Simulation summary

Na2ZnSn2S6 [C2]; r2SCAN+rVV10; E_form -0.73 eV/atom
cubic MnNi₆AlH [F4̄3m], transition: Curie; PBE linear response, mean field; linear-response mean-field estimate of the Curie point 542 K
monoclinic LiCa₂AlSn₂ [P2₁/m], spin polarisation off; GGA-PBE; mass density 3.87 g/cc; energy of cohesion 3.06 eV/atom; electronic DOS g(EF) 0.18 per eV per atom
rhombohedral ScVF₆ [R3̄]; r2SCAN+U (remark: the magnetic order is undecided); net spin moment 0.25 μB per atom